Computed values

crystal & case & functional & Pt–O (ligand alcohol) bond distance [Å] & Pt–N(amine) distance [Å] & shortest Pt–O(aqua) bond length [Å] & longest Pt–OH2 bond length [Å] \\
\hline
aqueous-phase [Pt(C2H6NO)(H2O)2]+ & square planar, singlet, ligand bound by 1 alcohol O and 1 amine N; ligand, in any protonation state: ethanolamine & B3LYP-D4/C-PCM with no outer waters & 1.982 & 2.026 & 2.103 & 2.112 \\